Computed values

OH-terminated m-ZrO$_2$(-111) (4.5 bridging OH nm⁻²), surface O atom (bonded to 3 Zr, and to W of the adsorbate; 0.8 Å below the adsorbate-free surface's top heavy atom) beside intact adsorbed WF6, areal coverage of 0.75 per square nanometer
functional: r2SCAN ΔSCF on r2SCAN+rVV10 geometries
remark: its lab check passed, but had no case like this; a bond of the surface opens
binding energy E$_b$ of the oxygen 1s level with respect to the vacuum level of the surface without adsorbates (calibrated to one measured line): 535.54 eV
O 1s binding energy shift relative to the substrate peak: 0.88 eV
initial-state part of BE(O 1s) − BE(substrate O 1s): 0.78 eV
final-state (screening) contribution to the O 1s binding energy shift from the substrate line: 0.10 eV

hydroxyl-covered (0001) face of alpha-Al$_2$O$_3$ bearing 15.3 bridged OH groups per square nanometre, surface O atom (bonded to 2 Al, and to In of the adsorbate; level with the adsorbate-free surface's top heavy atom; one of 2 alike) beside the adsorbed product of the step O-H* + O-InMe2* → (O)2InMe* + CH4 (earlier: InMe3 binds at O-H and loses Me as CH4), areal coverage of 0.73 per square nanometer
functional: r2SCAN ΔSCF on r2SCAN+rVV10 geometries
remark: its lab check passed, but had no case like this; the product may have lower forms
binding energy E$_b$ of the oxygen 1s level with respect to the vacuum level of the surface without adsorbates (calibrated to one measured line): 533.59 eV
O 1s binding energy shift relative to the substrate peak: -0.65 eV
initial-state part of BE(O 1s) − BE(substrate O 1s): -0.68 eV
final-state (screening) contribution to the O 1s binding energy shift from the substrate line: 0.03 eV

monoclinic HfO$_2$ with a fluorinated (001) face carrying bridging fluorine at an areal density of 7.6 nm⁻², surface O atom (bonded to 2 Hf, and to Zn of the adsorbate; 0.3 Å below the adsorbate-free surface's top heavy atom) beside intact adsorbed ZnEt2, areal coverage of 0.95 per square nanometer
functional: HSE06 ΔSCF on r2SCAN+rVV10 geometries
remark: its lab check passed, but had no case like this; one of several forms of this termination; the surface is metastable, as it has a lower form
binding energy E$_b$ of the oxygen 1s level with respect to the vacuum level of the surface without adsorbates (calibrated to one measured line): 535.92 eV
O 1s binding energy shift relative to the substrate peak: -0.56 eV

hydroxylated α-cristobalite SiO$_2$(101) (single silanols, 4.9 OH/nm²), surface O atom (bonded to Si, and to Sb of the adsorbate; 0.3 Å below the adsorbate-free surface's top heavy atom) beside the adsorbed product of the step O-SbCl2* + H → O-SbCl* + HCl (earlier: SbCl3 binds at O-H and loses Cl as HCl), areal coverage of 0.61 per square nanometer
functional: r2SCAN ΔSCF on r2SCAN+rVV10 geometries
remark: its lab check passed, but had no case like this; the product may have lower forms; less sure, as electrons probably drifted into a level that the hole pulls down
binding energy E$_b$ of the oxygen 1s level with respect to the vacuum level of the surface without adsorbates (calibrated to one measured line): 537.13 eV
O 1s binding energy shift relative to the substrate peak: -0.84 eV
final-state (screening) contribution to the O 1s binding energy shift from the substrate line: -0.63 eV

hydroxylated wurtzite ZnO(0001) (5.6 bridging OH/nm²), surface O atom (bonded to H and 2 Zn; 0.1 Å above the adsorbate-free surface's top heavy atom; one of 2 alike) beside the adsorbed product of the step O-H* + Hf(NMe2)4 → O-Hf(NMe2)3* + HNMe2, areal coverage of 0.92 per square nanometer
functional: PBEsol ΔSCF on r2SCAN+rVV10 geometries
remark: its lab check passed, but had no case like this; the slab has an unscreened polarization field; the slab's own field lowers the top's lines by roughly 0.2 eV against the substrate's; the product may have lower forms
binding energy E$_b$ of the oxygen 1s level with respect to the vacuum level of the surface without adsorbates (calibrated to one measured line): 534.15 eV
O 1s binding energy shift relative to the substrate peak: 0.63 eV

β-Si3N4(0001) with 6.0 Si-H and 6.0 NH per nm², O atom (in HO2; bonded to O, and to Si of the surface) of reacted O2 (turned into HO2 (with H from the slab, on Si)), areal coverage of 0.67 per square nanometer
functional: HSE06 ΔSCF on r2SCAN+rVV10 geometries
remark: its lab check passed, but had no case like this; other products may be lower; less sure, as electrons probably drifted into a level that the hole pulls down
binding energy E$_b$ of the oxygen 1s level with respect to the vacuum level of the surface without adsorbates (calibrated to one measured line): 537.33 eV

hydroxylated anatase TiO$_2$(001) surface (4.7 terminal OH/nm²), O atom (in ClHOTi; bonded to H and Ti; accepting an H bond from O, donating an H bond to O) of the adsorbed product of the step (O)2TiCl2* + H2O → (O)2TiCl(OH)* + HCl (earlier: TiCl4 binds at O-H and loses Cl as HCl, then the grafted group loses Cl as HCl to another O-H), areal coverage of 0.78 per square nanometer
functional: r2SCAN ΔSCF on r2SCAN+rVV10 geometries
remark: its lab check passed, but had no case like this; the real surface's full reconstruction is left out; the product may have lower forms
binding energy E$_b$ of the oxygen 1s level with respect to the vacuum level of the surface without adsorbates (calibrated to one measured line): 536.85 eV
O 1s binding energy shift relative to the substrate peak: 1.20 eV
initial-state part of BE(O 1s) − BE(substrate O 1s): -0.11 eV
final-state (screening) contribution to the O 1s binding energy shift from the substrate line: 1.31 eV

AlN(0001), with OH on three in four of the top Al atoms and H2O on the rest, surface O atom (bonded to 2 H and Al; donating an H bond to F, donating an H bond to O; level with the adsorbate-free surface's top heavy atom) beside reacted HF (split into F (with no bond to the surface) and H (on O)), coverage 1.00 per nm²
functional: HSE06 ΔSCF on r2SCAN+rVV10 geometries
remark: its lab check passed, but had no case like this; the slab has an unscreened polarization field; the surface is metastable, as it has a lower form; the slab's own field lowers the top's lines by roughly 0.55 eV against the substrate's; other products may be lower
binding energy E$_b$ of the oxygen 1s level with respect to the vacuum level of the surface without adsorbates (calibrated to one measured line): 537.64 eV

amorphous Ta$_2$O$_5$ bearing 4.7 OH groups per square nanometer, surface O atom (bonded to H and Ta, and to Mo of the adsorbate; 1.9 Å below the adsorbate-free surface's top heavy atom) beside intact adsorbed MoO2Cl2, areal coverage of 0.79 per square nanometer
functional: PBEsol ΔSCF on r2SCAN+rVV10 geometries
remark: its lab check passed, but had no case like this; one small patch, and a learned potential made the glass; the surface is metastable, as it has a lower form
binding energy E$_b$ of the oxygen 1s level with respect to the vacuum level of the surface without adsorbates (calibrated to one measured line): 536.95 eV
O 1s binding energy shift relative to the substrate peak: 1.61 eV

amorphous Si2N2O with 1.7 NH2, 3.4 OH and 3.4 NH per nm², O atom (in C2HF3O2; bonded to H and C; accepting an H bond from O) of reacted CF3COOH (inserted into a surface Si-N bond), coverage 0.85 per nm²
functional: HSE06 ΔSCF on r2SCAN+rVV10 geometries
remark: its lab check passed, but had no case like this; one small patch, and a learned potential made the glass; the surface is metastable, as it has a lower form; other products may be lower
binding energy E$_b$ of the oxygen 1s level with respect to the vacuum level of the surface without adsorbates (calibrated to one measured line): 538.75 eV
O 1s binding energy shift relative to the substrate peak: 2.43 eV

In$_2$O$_3$(111) (bixbyite, hydroxylated, bridging OH: 3.4 nm⁻²), surface O atom (bonded to 3 In, and to Hf of the adsorbate; 0.7 Å below the adsorbate-free surface's top heavy atom; one of 2 alike) beside reacted HfCl4 (split into Cl3Hf (on In and O) and Cl (on In)), areal coverage of 0.56 per square nanometer
functional: r2SCAN ΔSCF on r2SCAN+rVV10 geometries
remark: its lab check passed, but had no case like this; other products may be lower
binding energy E$_b$ of the oxygen 1s level with respect to the vacuum level of the surface without adsorbates (calibrated to one measured line): 534.29 eV
O 1s binding energy shift relative to the substrate peak: 0.42 eV
initial-state part of BE(O 1s) − BE(substrate O 1s): 0.40 eV
final-state (screening) contribution to the O 1s binding energy shift from the substrate line: 0.02 eV

Ir(111)-(2×2)-O (θ = 1/4, fcc sites), surface O atom (bonded to Ir, and to Si of the adsorbate; 0.8 Å above the adsorbate-free surface's top heavy atom) beside reacted SiMe2Cl2 (split into C2H6ClSi (on Ir and O) and Cl (on Ir)), areal coverage of 0.98 per square nanometer
functional: r2SCAN ΔSCF on r2SCAN+rVV10 geometries
remark: its lab check passed, but had no case like this; other products may be lower
O 1s core-level binding energy relative to E$_F$ (calibrated against one experimental peak): 529.51 eV

amorphous InGaZnO$_4$ bearing 6.9 OH groups per square nanometer, surface O atom (bonded to H and In, and to Zn of the adsorbate; donating an H bond to O; 2.1 Å below the adsorbate-free surface's top heavy atom) beside the adsorbed product of the step O-H* + O-ZnEt* → (O)2Zn* + C2H6 (earlier: ZnEt2 binds at O-H and loses Et as C2H6), areal coverage of 0.86 per square nanometer
functional: PBEsol ΔSCF on r2SCAN+rVV10 geometries
remark: its lab check passed, but had no case like this; one small patch, and a learned potential made the glass; the surface is metastable, as it has a lower form; the product may have lower forms
binding energy E$_b$ of the oxygen 1s level with respect to the vacuum level of the surface without adsorbates (calibrated to one measured line): 535.98 eV
O 1s binding energy shift relative to the substrate peak: 1.34 eV

pristine Co(0001), O atom (bonded to S, and to Co of the surface) of intact adsorbed MeSO3H, areal coverage of 1.19 per square nanometer
functional: r2SCAN ΔSCF on r2SCAN+rVV10 geometries
remark: its lab check passed, but had no case like this; at best metastable, as a reacted form is lower
O 1s core-level binding energy relative to E$_F$ (calibrated against one experimental peak): 532.09 eV

dimerized Ge(100) (2×1) fully covered by OH/H pairs, one per dimer, with the OH groups in line along one side of the row, surface O atom (bonded to H and Ge, and to Zr of the adsorbate; 0.1 Å above the adsorbate-free surface's top heavy atom) beside the adsorbed product of the step O-H* + ZrCl4 → O-ZrCl3* + HCl, areal coverage of 0.78 per square nanometer
functional: r2SCAN ΔSCF on r2SCAN+rVV10 geometries
remark: its lab check passed, but had no case like this; the product may have lower forms
binding energy E$_b$ of the oxygen 1s level with respect to the vacuum level of the surface without adsorbates (calibrated to one measured line): 536.94 eV

pristine Cu$_2$O (111) facet, O atom (in C2F3O2; bonded to C; accepting an H bond from O) of reacted CF3COOH (split into C2F3O2 (on Cu) and H (on O)), areal coverage of 0.81 per square nanometer
functional: PBEsol ΔSCF on r2SCAN+rVV10 geometries
remark: its lab check passed, but had no case like this; another termination may be more stable; the surface is metastable, as it has a lower form; includes a rearrangement of the slab; other products may be lower; less sure, as electrons probably drifted into a level that the hole pulls down
binding energy E$_b$ of the oxygen 1s level with respect to the vacuum level of the surface without adsorbates (calibrated to one measured line): 537.08 eV
O 1s binding energy shift relative to the substrate peak: 1.07 eV